Simulation summary

| Compound | Case | Functional | Remark | ⁶⁷Zn C_Q [MHz] | Asymmetry parameter of the nuclear quadrupole interaction |
|---|---|---|---|---|---|
| amorphous InGaZnO4 of low density (4.75 g/cm³) | Zn atom (neighbours O at 1.92, 1.96 and 1.98 Å; H at 1.62 Å; nearest metal Zn at 2.74 Å; 1.62 Å from the defect) at interstitial H (charge -1; as H on metal; nearest metals Zn at 1.6 Å, Zn at 1.7 Å, Ga at 3.7 Å, In at 3.8 Å and Zn at 3.9 Å) | HSE06 on r²SCAN geometries | such values missed their lab check; a learned potential made the glass; usually not the lowest form at this charge; includes a lasting rearrangement of the glass | -14.7 | 0.53 |